## BiBaO₂Cl(100) surface (space group Cmcm), 11.6-Å-thick slab
PBE results
electron affinity: 4.05 eV

## GeSb₂SeTe₃ (space group R3m)
rev-vdW-DF2 results
remark: doubtful: the gap is so narrow that the bands may be inverted
hole effective mass (harmonic mean over directions): 0.104 m_0

## GaAlSc₂O₆ (space group Cm)
PBE results
atomic volume: 11.9 Å³ per atom

## CuSnO₂ (space group P4mm), isolated sheet, number of layers: 2
PBE+D3(BJ) results
remark: doubtful: the k-mesh, or the interpolation on it, may be too coarse
DOS near E_F (about ±0.2 eV): 0.328 states/eV per atom